Computed values

Ir6 Nb1 Ta1 (P-6m2), +1.5% (0001) biaxial strain
functional: r2SCAN
density of states within about 0.2 eV of the Fermi level: 0.350 states/eV per atom
energy relative to the unstrained cell: 14.38 meV/atom
mean in-plane stress, positive in tension: 9.904 GPa

La1 Nd2 O1 Sn1 (P4/mmm), +2% (001) biaxial strain
functional: LDA
remark: doubtful
density of states within about 0.2 eV of the Fermi level: 4.631 states/eV per atom

Al2 C3 Hf2 (C2/m)
functional: LDA
density of states within about 0.2 eV of the Fermi level: 0.295 states/eV per atom

Si6 Ta1 V2 (C222), at 7.5 GPa
functional: PBEsol
density of states within about 0.2 eV of the Fermi level: 0.482 states/eV per atom

TcCuF6 (R-3), -1.5% biaxial strain in the (0001) plane
functional: PBEsol
remark: doubtful: the average over energy may be far from the value at the Fermi level itself, and can even change the other way
density of states within about 0.2 eV of the Fermi level: 1.490 states/eV per atom

Ag2 La1 Zn1 (C2/c)
functional: BEEF-vdW
density of states within about 0.2 eV of the Fermi level: 0.520 states/eV per atom

Al2 Fe1 Ir2 Mn1 Ti2 (P-4m2), in the Hf2MnFeIr2Al2 lattice
functional: PBEsol
density of states within about 0.2 eV of the Fermi level: 0.595 states/eV per atom
spin polarisation near the Fermi level: -87.05 %
largest spin moment on one atom: 1.168 μB
magnetocrystalline anisotropy (positive for an easy axis): -0.052 meV/atom
magnetocrystalline anisotropy per volume (positive for an easy axis): -0.582 MJ/m³
orbital moment of the most magnetic element: 0.073 μB

C1 Ge1 Si4 (Imm2)
functional: r2SCAN+rVV10
density of states within about 0.2 eV of the Fermi level: 0.016 states/eV per atom

Fe2 Mn1 Pd1 Pt2 (P4/mmm)
functional: r2SCAN
density of states within about 0.2 eV of the Fermi level: 0.611 states/eV per atom
spin polarisation near the Fermi level: -54.22 %
largest spin moment on one atom: 4.000 μB

W8Pt (I4/mmm), at 16 GPa
functional: r2SCAN
density of states within about 0.2 eV of the Fermi level: 0.719 states/eV per atom

Ir1 Mo1 O5 (Amm2), at 6 GPa
functional: LDA
density of states within about 0.2 eV of the Fermi level: 0.263 states/eV per atom

Si1 Ta2 (I4/mcm), uniaxially strained by +1.6% along [100], zero transverse strain
functional: HSE06
density of states within about 0.2 eV of the Fermi level: 0.382 states/eV per atom
energy relative to the unstrained cell: 4.226 meV/atom
uniaxial stress, positive in tension: 5.415 GPa

Y2Pt6Al (C2/m), +1.5% biaxial strain in the (001) plane
functional: r2SCAN
density of states within about 0.2 eV of the Fermi level: 0.405 states/eV per atom
energy relative to the unstrained cell: 6.969 meV/atom
mean in-plane stress, positive in tension: 3.925 GPa

Cd3PbSe4 (Pm-3m)
functional: MS1
density of states within about 0.2 eV of the Fermi level: 0.136 states/eV per atom

Au1 Pt5 (P4/mmm)
functional: vdW-DF-cx
density of states within about 0.2 eV of the Fermi level: 1.478 states/eV per atom

C1 Gd2 (R-3m), -1% [0001] uniaxial strain
functional: PBEsol+SOC
density of states within about 0.2 eV of the Fermi level: 0.673 states/eV per atom
largest spin moment on one atom: 6.943 μB
largest orbital moment on one atom, in size: 0.007 μB

ψ-Au3In2, +1.6% (10-10) biaxial strain
functional: HSE06
density of states within about 0.2 eV of the Fermi level: 0.230 states/eV per atom
energy relative to the unstrained cell: 0.119 meV/atom
mean in-plane stress, positive in tension: 0.254 GPa

Ir2 Sc4 Zn1 (R-3m)
functional: HSE06
density of states within about 0.2 eV of the Fermi level: 0.525 states/eV per atom

Al1 Ga1 Zn8 (C2/m), -0.5% (001) biaxial strain
functional: HSE06
remark: doubtful: it relaxed to a cell whose proportions differ from the given one's by over 8%
density of states within about 0.2 eV of the Fermi level: 0.244 states/eV per atom
energy relative to the unstrained cell: 0.383 meV/atom
mean in-plane stress, positive in tension: -0.698 GPa

Se2 Sn1 Te2 Ti1 (P3m1), at 1.5 GPa
functional: rMS-RPBEl
density of states within about 0.2 eV of the Fermi level: 0.299 states/eV per atom

Co2 Ir1 Sc1 (P4/mmm)
functional: LDA
density of states within about 0.2 eV of the Fermi level: 1.332 states/eV per atom
mean Fermi velocity: 2.812 10⁵ m/s

Co4 Ge1 Hf2 Si3 (Amm2)
functional: HSE06
density of states within about 0.2 eV of the Fermi level: 0.298 states/eV per atom

Ba1 Sb2 Zn1 (P4/nmm), +1.6% (001) biaxial strain
functional: MS-B86bl
remark: doubtful
density of states within about 0.2 eV of the Fermi level: 0.159 states/eV per atom

Ag1 Pd1 Sr2 (P4/mmm)
functional: r2SCAN
density of states within about 0.2 eV of the Fermi level: 0.484 states/eV per atom
mean Fermi velocity: 5.870 10⁵ m/s
energy relative to the P21/m structure: 63.32 meV/atom